Computed values

product complex for the gas-phase protonolysis reaction HfH2I2 + H2 → HfH3I + HI, singlet by PW6B95-D3(BJ)//ωB97X-D3(BJ) (remark: not checked against measurements) => enthalpy minus the summed enthalpies of the isolated reactants, all at 298 K 159.9 kJ/mol
intermediate in the gas-phase ligand-exchange reaction MoCl4 + Al(C2H5)3 → Mo(C2H5)Cl3 + Al(C2H5)2Cl, triplet, with both the old and the new bonds by ωB97M-V//ωB97X-D3(BJ) (ωB97X-V for some structures) (remark: not checked against measurements) => enthalpy minus the summed enthalpies of the isolated reactants, all at 298 K -109.3 kJ/mol
prereaction complex for the ligand exchange Zr(CH3)2Cl2(g) + Al(CH3)3(g) → Zr(CH3)3Cl(g) + Al(CH3)2Cl(g), singlet by ωB97M-V//ωB97X-D3(BJ) (remark: not checked against measurements) => enthalpy minus the summed enthalpies of the isolated reactants, all at 298 K -77.1 kJ/mol